Calculations on the reaction [C6H4N3]* + MoO2Cl2 → Cl* + [C6H4N3]MoO2Cl at a full inhibitor layer of benzotriazole (bound by benzotriazole + OH* → C6H4N3* + H2O; 3.6 per nm²), less one molecule per cell, on OH-terminated amorphous Al2O3 (7.2 OH nm⁻²) (1.11 nm² surface unit cell, gas-phase pressure of 10 Pa) with transition-state theory on r2SCAN+rVV10 (remark: not checked against measurements; from a constrained structure, not a true saddle; one patch of a glass that a learned potential made; the slab has a lower form; with estimated vibrations) yield a log10(A / s⁻¹) for the reaction from the adsorbed state at 400 °C of 13.2 and a log10(k/s⁻¹) from the adsorbed state at 400 °C of -0.8.
Calculations on the reaction O-H* + MoCp2H2 → O-MoH2(C5H5)* + CpH (MoCp2H2 = bis(cyclopentadienyl)dihydridomolybdenum) on O-covered TiN(111) (1 ML O in the sites the next N layer would occupy), 1/3 of the O carrying H (0.93 nm² surface unit cell, gas-phase pressure of 10 Pa) with transition-state theory on r2SCAN+rVV10 (remark: this method missed its lab check on sticking probabilities; a higher saddle may lie on the way; a lower path may exist; with estimated vibrations) yield a log10(A / s⁻¹) for the reaction from the adsorbed state at 250 °C of 12.7 and a log10(k/s⁻¹) from the adsorbed state at 250 °C of -11.3.
Calculations on the reaction [C5H7O2]* + Mo(cht)(CO)3 → [C5H7O2]Mo(cht)(CO)2* + CO (Mo(cht)(CO)3 = tricarbonyl(cycloheptatriene)molybdenum) at a full inhibitor layer of acetylacetone (enol) (bound by Hacac → C5H7O2* + ½ H2; 2.7 per nm²) on pristine W(110) (1.48 nm² surface unit cell, gas-phase pressure of 10 Pa) with transition-state theory on r2SCAN+rVV10 (remark: not checked against measurements; a spectator ligand has slipped on or left its metal; from a constrained structure, not a true saddle; with estimated vibrations) yield a log10(A / s⁻¹) for the reaction from the adsorbed state at 250 °C of 9.4 and a log10(k/s⁻¹) from the adsorbed state at 250 °C of -11.7.
With transition-state theory on r2SCAN+rVV10, we obtain for the reaction BuNH2 → C4H10N* + H* (by N-H scission, opening one of the surface's Si-O bonds; BuNH2 = butylamine) on methylated amorphous SiO2 (a model of SiOCH), with 2.8 Si-CH3 and 1.4 OH per nm² (1.45 nm² cell, gas at 10 Pa) (remark: this method missed its lab check on sticking probabilities; a lower path may exist; one patch of a glass that a learned potential made; the slab may have a lower form; with estimated vibrations) a log10(A / s⁻¹) for the reaction from the adsorbed state at 250 °C of 12.5 and a log10(k/s⁻¹) from the adsorbed state at 250 °C of -2.8.
With transition-state theory on r2SCAN+rVV10, we obtain for the reaction Hf(OtBu)4 → Hf(OtBu)3* + OtBu* (Hf(OtBu)4 = tetrakis(tert-butoxo)hafnium) at a full inhibitor layer of pyridine (bound by pyridine → pyridine*; 2.5 per nm²), less one molecule per cell, on bare Ru(0001) (1.57 nm² cell, gas at 10 Pa) (remark: not checked against measurements; from a constrained structure, not a true saddle; with estimated vibrations) a log10(A / s⁻¹) for the reaction from the adsorbed state at 250 °C of 13.1 and a log10(k/s⁻¹) from the adsorbed state at 250 °C of 3.7.
With transition-state theory on r2SCAN+rVV10, we obtain for the reaction N-H* + MoOF4 → N-MoOF3* + HF on β-Si3N4(0001) with 6.0 OH/nm² and 6.0 NH/nm² (1.50 nm² surface unit cell, gas-phase pressure of 10 Pa) (remark: this method missed its lab check on sticking probabilities; a lower path may exist; includes a surface proton's move; the slab has a lower form; with estimated vibrations) a log10(A / s⁻¹) for the reaction from the adsorbed state at 250 °C of 13.2 and a log10(k/s⁻¹) from the adsorbed state at 250 °C of -8.2.
With transition-state theory on r2SCAN+rVV10, we obtain for the reaction O-[C6H11]* + HfCp(NMe2)3 → O-Hf(C5H5)(NMe2)2* + [C6H11]NMe2 (HfCp(NMe2)3 = (cyclopentadienyl)tris(dimethylamido)hafnium) at a full inhibitor layer of 3-hexyne (bound by hexyne + H* → C6H11*; 2.5 per nm²), less one molecule per cell, on amorphous HfO2 with 6.7 OH per nm² (1.19 nm² cell, gas at 10 Pa) (remark: not checked against measurements; an unconfirmed saddle; one patch of a glass that a learned potential made; with estimated vibrations) a log10(A / s⁻¹) for the reaction from the adsorbed state at 250 °C of 11.4 and a log10(k/s⁻¹) from the adsorbed state at 250 °C of -3.2.
Calculations on the reaction MoCl5 → MoCl4* + Cl* at a full inhibitor layer of butylamine (bound by BuNH2 → C4H10N* + ½ H2; 5.9 per nm²), less one molecule per cell, on pristine Mo(110) (1.54 nm² surface unit cell, gas-phase pressure of 10 Pa) with transition-state theory on r2SCAN+rVV10 (remark: not checked against measurements; from a constrained structure, not a true saddle; the adsorbed precursor is ionized, so this holds only at about one per cell; the rate leaves out the wait in a deeper state, so may be far too fast; the top may be a constrained point on the way into the layer; with estimated vibrations) yield a log10(A / s⁻¹) for the reaction from the adsorbed state at 400 °C of 12.2 and a log10(k/s⁻¹) from the adsorbed state at 400 °C of 7.9.